DFT results

| Compound | Space group | Case | Theory | Remark | Result |
|---|---|---|---|---|---|
| Au₃YCa₂ | Cmmm | V_Ca⁰, 24-atom cell, from the pure elements | vdW-DF2 | doubtful: it includes the strain energy of another functional's geometry | ΔEf 1.61 eV |
| MoTa₃ | Pmma | - | DFT-PBEsol | - | average volume per atom 17.0 Å^3/atom |